Computed values

When 1T-HfS2 monolayer, free-standing, with one top-side S point vacancy and one Zr atom (landing site when arriving from above, periodic 47-atom sheet) is calculated with HSE06+rVV10 on r2SCAN+rVV10 geometries, the absolute HOMO level on the vacuum scale, atom side is -5.02 eV and the bottom empty electronic level, measured from the vacuum level on the side where the atom sits is -4.35 eV.

We ran HSE06+rVV10 on r2SCAN+rVV10 geometries on single Sr atom on free-standing ML h-BN with an N-rich 5-7 tilt grain boundary (N-N bonds, misorientation 21.8°) (landing site when arriving from above, periodic 96-atom sheet) (remark: the cell has a second, opposite boundary) and found that its absolute HOMO level on the vacuum scale, atom side is -4.65 eV and its bottom empty electronic level, measured from the vacuum level on the side where the atom sits is -1.99 eV.

When 1T-HfSe2 monolayer, free-standing, with one top-side Se point vacancy and one Cd atom (landing site when arriving from above, periodic 47-atom sheet) is calculated with HSE06+rVV10 on r2SCAN+rVV10 geometries, the absolute HOMO level on the vacuum scale, atom side is -4.81 eV and the bottom empty electronic level, measured from the vacuum level on the side where the atom sits is -4.54 eV.

We ran HSE06+rVV10 on r2SCAN+rVV10 geometries on one Sc atom on a free-standing trigonal-prismatic (1H) MoTe2 monolayer lacking one Te atom in the upper face and the Te atom directly beneath it (adsorption configuration, supercell of 61 atoms excluding the adatom) and found that its absolute HOMO level on the vacuum scale, atom side is -4.93 eV and its bottom empty electronic level, measured from the vacuum level on the side where the atom sits is -3.79 eV.